Calculated properties

1. SnP$_2$S$_6$, two-dimensional crystal, under an in-plane biaxial strain of +4%: hybrid DFT (HSE06) calculated band gap 2.1 eV
2. ordered GaAs$_{0.8}$Sb$_{0.2}$ in No. 160, +2.4% axial strain along [0001] at fixed cross-section: PET-OMat-S (machine-learned potential) energy relative to the unstrained cell 4.914 meV/atom, uniaxial stress, positive in tension 2.591 GPa